DFT results

Within vdW-DF3-opt2, the (0001) surface of Ag4CuS2 (R-3m) (7.1 Å film) (remark: doubtful: it includes the strain energy of another functional's geometry) is found to have a γ_surf of 0.3 J/m². The (110) surface of Co2ZnGe (P4/mmm, No. 123) (10.0 Å film) was studied in HISS (remark: doubtful: it includes the strain energy of another functional's geometry), where its γ_surf equals 1.5 J/m². Within r2SCAN meta-GGA, Fe substituting for Mn in TiMoMn4 (F-43m) (1 in 16) is found to have a substitutional energy of 0.2 eV. The (110) surface of Zr3Fe2Ir (P4/mmm, No. 123) (9.0 Å film) was studied in r2SCAN meta-GGA, where its work function equals 4.0 eV. Within GGA-PBEsol, a neutral Pd monovacancy (8-fold site) in Pd3Te4 (C2/m, No. 12) (28-atom cell) is found to have a mean density of states in a window of roughly ±0.4 eV centred on E_F of 0.524 states/eV per atom. W2RuNi2Si4 (P3m1, No. 156) was studied in GGA-PBEsol, where its compression modulus equals 197 GPa. Y2CoMnO6 (P21/c) was studied in r2SCAN+rVV10, where its calculated band gap equals 1.1 eV. A neutral Cu-on-Au antisite defect (10-fold site) in Au2Cu2Sn (I4mm, No. 107) (25-atom cell, from the pure elements) was studied in GGA-PBEsol, where its E_f equals 0.4 eV.